First-principles data

DFT (PBEsol) run on La2Pd3Si3 (space group Pmmn), Ag substituting for Pd (site 1 of 3), 1 in 12 finished: energy of substitution = 1.21 eV
HSE06 hybrid DFT run on Nb1 Pd5 Zn1 (space group P4/mmm), Li_Zn, 1/4 substitution finished: energy of substitution = 0.74 eV
r2SCAN meta-GGA run on Sn5Ge7 (space group P3), In substituting for Ge (next to 4 Sn), 1 in 21 finished: energy of substitution = 0.53 eV
r2SCAN meta-GGA run on open-framework elemental silicon (Si24), substitutional vanadium impurity (site 2 of 3), 1/36 substitution finished: energy of substitution = 2.57 eV
HSE06 hybrid DFT run on Hg4SiSe6 (space group Cc), Ge substituting for Si, 1 in 4 finished: energy of substitution = 0.70 eV
HSE06 hybrid DFT run on Ba2LaPd4Sn3 (space group C222), Sr substituting for Ba, 1 in 6 finished: energy of substitution = 0.03 eV
DFT (PBEsol) run on Co6 Si6 Ti1 (space group P-31m), Sb_Si (site 1 of 3), 1/18 substitution finished: energy of substitution = 2.31 eV
r2SCAN meta-GGA run on Ta2WMoSe8 (space group P-6m2), Sb substituting for Se (site 2 of 4), 1 in 32 (remark: doubtful: it includes the strain energy of another functional's geometry) finished: energy of substitution = 2.24 eV
PET-OMat-S (machine-learned potential) run on BaMg2SbBi (space group P3m1), Te substituting for Sb, 1 in 9 finished: energy of substitution = -0.60 eV
HSE06 hybrid DFT run on Ba2 Cd1 S3 (space group Pnma), Ca_Ba (10-fold site), 1/16 substitution (remark: doubtful: it includes the strain energy of another functional's geometry) finished: energy of substitution = 0.77 eV
DFT (PBEsol) run on ordered GaAs0.25Sb0.75 (space group P-4m2), Al_Ga (next to 2 As and 2 Sb), 1/16 substitution finished: energy of substitution = -0.10 eV
HSE06 hybrid DFT run on Cu2 O4 W1 (space group P-1), Ca_Cu (site 1 of 5), 1/8 substitution finished: energy of substitution = -3.86 eV